Computed values

compound; symmetry; system; theory; remark; result
SrTa2Si4O14; Pc; -; HSEsol; -; magnetic moment 0.00 Bohr magnetons per atom
TlCuO; I-4m2; temperature: 900, bands: hse06, carriers: electrons, doping: 19; AMSET without the carriers' screening of phonons (r²SCAN's bands fitted to HSE06's, with spin-orbit coupling); -; "AMSET-predicted Seebeck coefficient α at 900 K for 10¹⁹ cm⁻³ electron doping -437 μV K⁻¹; peak n-type thermoelectric power factor S²σ at 900 K from AMSET 8.8 μW/(cm K²); n-type PF_max at 900 K (AMSET, best axis) 20.6 μW/(cm K²); thermoelectric power factor (PF) anisotropy ratio, best/worst axis, with electron doping optimised for the best axis (AMSET, T = 900 K) 5.9; peak n-type ZT at 900 K with an assumed lattice thermal conductivity 0.52"
Y₃Al₃Cr₂O₁₂ (yttrium aluminum chromium oxide); Ia-3d; (100) surface plane; r²SCAN; may be polar; surface energy γ 1.97 J/m^2
Ga₂GeSi₂As₂Se₂; P2₁; -; r²SCANh; -; "calculated minimum direct band gap 1.97 eV; bandgap calculated with spin–orbit coupling (SOC) 1.80 eV; mass density 4.61 g/cm3; energy relative to the most stable decomposition products 85 meV/atom"
LiNi₃AlO₈ (lithium nickel aluminum oxide); R-3m; -; r²SCAN+U; -; magnetic moment 0.00 Bohr magnetons per atom
Ca2Nd2TeSe3; I4/mmm; -; r²SCAN; -; "minimum principal-axis plasma energy ħω_p,min 4.11 eV; ratio of the two largest principal plasma energies (smaller/larger) 1; solar absorptance α_s (flat surface) 56 %; T_vis (daylight, 10 nm thick film) 88 %; localised surface plasmon Q factor (−ε_1/ε_2) for 633 nm light 0.00; reflectance (633 nm) 11 %"
Zr2O3; P-4m2; -; anisotropic Eliashberg theory in r²SCAN; -; anisotropic Migdal–Eliashberg critical temperature T_c calculated with r²SCAN 0.3 K
Dy₉S₈F₁₁; Imm2; -; r²SCAN+rVV10; 4f moments left out; magnetic moment 0.00 Bohr magnetons per atom
Ca₂GeSe₃; Cm; -; r²SCAN+rVV10; -; formation energy from the elements -1.58 eV per atom
Na₆(XeO₆)(O₂); R-3; -; r²SCAN; -; calculated E_gap 0.00 eV
CaCuTeF; P4/nmm; -; r²SCAN; -; formation energy from the elements -2.05 eV per atom
Cu₂Pd₃O₅ (copper palladium oxide); Cccm; temperature: 300; r²SCAN+U; without scattering by spins; "phonon thermal conductivity κ_ph in the direction where it is highest, from the Boltzmann equation with r2SCAN+U at room temperature 58.32 W/mK; average κ_L at room temperature without isotope scattering (r2SCAN+U, phonon BTE) 54.95 W/mK; a-axis lattice thermal conductivity κ_lat at room temperature (r2SCAN+U, phonon BTE) 40.83 W/mK; lattice thermal conductivity along the b axis at room temperature (BTE, r2SCAN+U) 58.32 W/mK; c-axis lattice thermal conductivity at room temperature from the Boltzmann transport equation with r2SCAN+U 55.81 W/mK"
RbPt₂Cd₃ intermetallic; Cmcm; -; r²SCAN; -; r2SCAN square-wire resistivity ρ (w = 8 nm, T = 300 K) 68.1 μΩ cm
RhTiTaO₆ (rhodium titanium tantalum oxide); P4₂nm; -; r²SCAN+U; -; magnetic moment 0.00 Bohr magnetons per atom
cassiterite (stannic oxide); -; temperature: 300, mass of: Sn, mass: 72.6; Boltzmann equation in the hybrid HSE06, with Sn's mass set to 72.6; -; "HSE06 Boltzmann-transport mean phonon thermal conductivity at room temperature with mass substitution on one element 50.39 W/mK; maximum directional κ_lat at room temperature from the phonon BTE with HSE06 force constants and an artificial mass for one element 66.44 W/mK; lattice thermal conductivity along the least conductive direction at room temperature (BTE, HSE06, atomic mass of one element changed) 42.36 W/mK; lattice thermal conductivity anisotropy ratio κ_max/κ_min at room temperature (BTE, HSE06, one element's mass changed) 1.57; isotopically pure κ_lat at room temperature (orientational average, phonon BTE, HSE06, mass substitution on one element) 52.31 W/mK; HSE06-BTE average phonon linewidth normalized by frequency at room temperature with mass substitution on one element 0.68 %"
Ca3Mg5Zn10; Cc; (001) surface; r²SCAN; -; surface energy γ 0.88 J/m^2
ordered SnSb₀.₅As₀.₅; R-3m; spin-orbit: if heavy; the bands' velocities (r²SCAN, with PBEsol's spin-orbit correction); -; ħω_p (r2SCAN, incl. any SOC correction) 8.18 eV
NbRu3RhGa3; R-3m; -; PBEsol; -; formation energy from the elements -0.47 eV per atom
Zn2AuInTe4; I-42m; -; r²SCAN; -; magnetic moment 0.00 Bohr magnetons per atom
CaAgNiReO₆; P2₁; -; r²SCAN+U; -; formation energy from the elements -1.83 eV per atom
ZrRhCuSn intermetallic; F-43m; -; r²SCAN+rVV10; -; formation energy from the elements -0.59 eV per atom
SiS₂F₁₂; R-3; -; optB86b-vdW; -; "mass density 2.67 g/cm3; energy relative to the most stable decomposition products -11 meV/atom"
LiIrSe₂ (lithium iridium selenide); R-3m; -; r²SCAN+rVV10; -; calculated E_gap 1.04 eV
Ba₆SnNb₄O₁₈ (barium tin niobium oxide); R-3m; -; r²SCAN; -; bulk modulus 127 GPa